First-principles data

crystal & space group & system & theory & remark & mean electron mass [m_e] \\
\hline
Sr2OTe & P4/nmm & at 8 GPa & PBEsol & - & 0.30 \\
MgSn$_{2}$Se$_{3}$ & C2/m & C2/m-type ordering & r2SCAN & - & 0.23 \\
CsGeTaS$_{5}$ & P$\bar{1}$ & 1 GPa & r2SCAN & doubtful & 0.49 \\
Mg2Hg3Te5 & I-4m2 & +1.6% biaxial strain in the (001) plane, other dimensions held & PBEsol & doubtful: the gap is so narrow that the bands may be inverted & 0.03 \\